We ran HSE06+D3(BJ) on trigonal Sn₂PtS₃Se₃ (space group P3m1) and found that its calculated minimum direct band gap is 1.924 eV. When tetragonal SrMg₆Al₂ (space group P4/mmm) is calculated with DFT-LDA, the density of states N(E) averaged over approximately E_F ± 0.2 eV is 0.418 states/eV per atom. When ZrAg5O3 (space group P31m) is calculated with GGA-PBEsol, the density of states N(E) averaged over approximately E_F ± 0.2 eV is 0.152 states/eV per atom, the G_Hill is 8.82 GPa, the Hill-averaged Young's modulus is 25.68 GPa, the C11 is 114.9 GPa, the C12 is 82.04 GPa and the C13 is 76.88 GPa. When Ag2GeSTe2 (space group P3m1) is calculated with r2SCAN meta-GGA, the density of states N(E) averaged over approximately E_F ± 0.2 eV is 0.614 states/eV per atom. We ran GGA-PBEsol on TiNbO4 (space group I-4m2) (+2% uniaxial strain along [001]) and found that its lattice parameter along the a axis is 3.880 Å, its c-axis length is 9.759 Å, its calculated density is 4.629 g/cm^3, its mean nearest-neighbor separation is 1.984 Å, its smallest first-neighbour distance of titanium is 1.984 Å and its d_max from Ti to its first coordination shell is 2.022 Å. When orthorhombic CaLaIn₄ (space group Imm2) is calculated with DFT-LDA, the density of states N(E) averaged over approximately E_F ± 0.2 eV is 0.574 states/eV per atom. When tetragonal Sr₃CdIn₂ (space group P4/mmm) is calculated with DFT-LDA, the calculated energy band gap is 0.00 eV. When rhombohedral Ga₄B₃Sb₇ (space group R3m) is calculated with GGA-PBEsol, the calculated energy band gap is 0.00 eV. We ran HSE06+D3(BJ) on trigonal TiMo₃S₅Te₃ (space group P3m1) and found that its V/N is 19.1 Å3/atom. When tetragonal AgHg₂InSe₄ (space group I4̄2m) (under biaxial strain of -2% in the (001) plane) is calculated with r2SCAN meta-GGA, the strain energy is 2.708 meV/atom and the average in-plane stress (tensile positive) is -0.754 GPa. When tetragonal AuAl₃As₂Se₂ (space group P4̄m2) is calculated with SevenNet-0 (machine-learned potential) (remark: without LO-TO splitting), the maximum zone-center phonon frequency (no LO-TO splitting) is 334 cm⁻¹. We ran DFT-LDA on cubic SrSnF₆ (space group Fm3̄m) (remark: doubtful) and found that its reciprocal of the direction-averaged inverse hole effective mass is 5.404 mₑ.